Computed values

Calculations on polar orthorhombic (Pca21) HfO2 with Mg on 3.12% of the cation sites and compensating vacancies on 1.56% of the O sites ((001) film, ε_xx = ε_yy = +1%, single SQS cell (Hf31MgO63)) with r²SCAN+rVV10 yield a density of 10.149 g/cm³ and an effective polar phonon frequency of 298 cm-1.

With RPBE, we obtain for the S-doped Σ5 (001) twist grain boundary of bcc Mo (solute coverage of 1.01 nm⁻²) (remark: the same calculation in r2SCAN missed its lab check) a segregation energy from its most stable site in bulk Mo (negative if bound) (most stable site) of -2.39 eV.

Calculations on the reaction O-[C3H9Si]* + HfCl4 → O-HfCl3* + [C3H9Si]Cl at a full inhibitor layer of (dimethylamino)trimethylsilane (bound by SiMe3(NMe2) + H* → SiC3H9* + C2H7N; 3.0 per nm²), less one molecule per cell, on hydroxylated m-ZrO2(-111) with 4.5 bridging OH/nm² (surface cell area 1.33 nm², p = 10 Pa) with transition-state theory on HSE06-D3(BJ)//r²SCAN+rVV10 (remark: not checked against measurements; with estimated vibrations) yield a log10 of the rate constant of the reaction from the adsorbed state in s⁻¹ (250 °C) of -0.2.

With PBEsol, we obtain for Sc-doped m-ZrO2 (P21/c), 6.25 cat% Sc, with 1.56% compensating O vacancies (lattice-matched to the polar phase's (001) plane under +1% biaxial strain, own minimum-energy orientation, cation disorder from a single Zr30Sc2O63 SQS) (remark: not checked against measurements) a calculated band gap (counting any defect levels) of 3.47 eV.

Calculations on an ordered monolayer of the phosphonic acid C12H24F3O3P (R-PO(OH)2 → RPO3H* + H*, R = 12,12,12-trifluorododecyl, H* on a surface anion) on clean monoclinic WO3(001) (1.84 × 10¹⁴ molecules/cm², 1 per cell) with rev-vdW-DF2 (remark: this kind of calculation missed its lab check; protons moved, so the layer isn't quite the equation's product) yield a monolayer thickness (from the uncoated surface's top atom to the molecules', not counting H) of 7.3 Å.

With r²SCAN+rVV10, we obtain for the etch step (*O)3Si(CH3) + O(g) → (*O)3Si(CH2•) + OH(g) (O• taking H) on α-cristobalite SiO2(101) with 4.9 single silanols per nm² (1.63 nm² cell) a zero-point correction to the activation barrier (from the adsorbed state) of -0.09 eV, a zero-point correction to the transition-state energy (relative to the separated reactants) of -0.07 eV, a zero-point correction to the adsorption energy before reaction of 0.02 eV and a zero-point correction to the reaction energy (from the separated reactants to the separated products) of -0.14 eV.

Calculations on HNMe2 adsorbed on bare monoclinic HfO2(001) (molecular adsorbate, areal density 0.95 nm⁻²) with r²SCAN+rVV10 (remark: the surface is metastable, as it has a lower form) yield an adsorption energy (negative if bound) of -1.74 eV.

With LDA on r²SCAN geometries, we obtain for slip by 1/3[-12-10] on the (10-10) plane in BeO (space group P6_3mc) (1.55 Å between the planes across the cut, both in-plane directions shortened by 2%) (remark: not checked against measurements) a unstable stacking fault energy (relaxed only along the normal) of 2614 mJ/m².

With RPBE, we obtain for off-center substitutional N at the V site in VSi2 (space group P6_222) (remark: not checked against measurements) a formation energy relative to that of N's most stable site (extreme V-rich limit, where a native defect costs no energy) of 2.64 eV, a formation energy relative to that of N's most stable site (extreme Si-rich limit, where a native defect costs no energy) of 0.00 eV and a formation energy relative to that of N's most stable site (chemical potentials midway between their two extremes) of 0.98 eV.

Calculations on gaseous RhBr2 (name: rhodium dibromide) with ωB97M-V//ωB97X-D3(BJ) yield a Rh 4d share of the orbital emptied by vertical ionization of 93 %, a Br 4p share of the orbital emptied by vertical ionization of 7 % and a root-mean-square radius of the orbital emptied by vertical ionization of 1.1 Å.

Calculations on the unimolecular gas-phase decomposition of Sn(SH) to Sn + SH with r²SCAN-D4//ωB97X-D3(BJ) (remark: not checked against measurements; an atom's spin-orbit lowering may be too small) yield a bond dissociation energy at 0 K of 3.05 eV.

Calculations on CH3C(a) → CH3(a) + C(a), CoSi(100), Co/Si termination with RPBE//rev-vdW-DF2 yield an activation barrier from the adsorbed reactant of 2.17 eV.